Computed values

DFT (PBEsol) predicts that Bi2O2Se [I4/mmm] (-0.8% uniaxial strain along [001]) has a lowest optical phonon frequency at Γ (imaginary shown as negative) of 55.61 cm-1.

optB88-vdW predicts that CdI2-type magnesium iodide [P-3m1, trigonal] (-0.8% biaxial strain in the (0001) plane) has a lowest optical phonon frequency at Γ (imaginary shown as negative) of 66.16 cm-1.

MACE-MPA-0 (machine-learned potential) predicts that Al3PNSb [Imm2, orthorhombic] (remark: doubtful: it relaxed to a cell whose proportions differ from the given one's by over 8%) has a lowest optical phonon frequency at Γ (imaginary shown as negative) of 76.07 cm-1.

SevenNet-0+D3(BJ) (machine-learned potential) gives cuprous oxide [Pn-3m, cubic] (+2.4% biaxial strain in the (111) plane, other dimensions held) a lowest optical phonon frequency at Γ (imaginary shown as negative) of -31.26 cm-1.

PET-MAD-S 1.6 (machine-learned potential) predicts that CuAu-ordered InGaP2 [P-4m2] has a lowest optical phonon frequency at Γ (imaginary shown as negative) of 85.33 cm-1.

PBE+D3(BJ) predicts that gold dioxide [Cmcm, orthorhombic] has a lowest optical phonon frequency at Γ (imaginary shown as negative) of 45.55 cm-1.

DFT-LDA gives AuLiGa [F-43m] a lowest optical phonon frequency at Γ (imaginary shown as negative) of 158.8 cm-1.

PET-OMAD-S (machine-learned potential) gives ordered W0.8Mo0.2 [R-3m, rhombohedral] a lowest optical phonon frequency at Γ (imaginary shown as negative) of 154.8 cm-1.